Calculated properties

Within GGA-PBE, Pb substituting for Al in AlSb in P3m1 (1 in 18) (remark: doubtful) is found to have a total magnetization of the cell of 0.467 Bohr magnetons and a largest local spin magnetic moment μ_spin of 0.034 Bohr magnetons.
Within GGA-PBEsol, a LaZn2(110) slab in Imma (3.9 Å thin film) is found to have a density of states N(E) averaged over approximately E_F ± 0.2 eV of 1.305 states/eV per atom.